Computed values

crystal, space group, method, static dielectric constant, expt.
cubic Mg2Sn, -, hybrid DFT (HSE06), 23.5, static permittivity = 23.75
Be2(BO3)(OH), Pbca, DFT (LDA), 4.9, -
MgO, -, revPBE, 11.8, static permittivity = 9.83 (low frequency)
Mg4Nb2O9, "P-3c1, trigonal", B3LYP, 14.0, "static permittivity = 11 (corundum structure, microwave range)"
NaI, "Fm-3m, cubic", r2SCAN+rVV10, 6.4, static permittivity = 7.28 (298 K)
cubic BaF2, -, r2SCANh, 7.5, "static permittivity = 7.359 (fluorite, 298 K)"
zabuyelite (Li2CO3), -, r2SCANh, 5.2, "static permittivity = 4.9 (291 K, at 200 kHz)"
spinel MnFe2O4, "Fd-3m, cubic", "r2SCAN+U, with HSE06's ε∞", 16.5, "static permittivity = 15 (jacobsite, mineral, radio to microwave frequency)"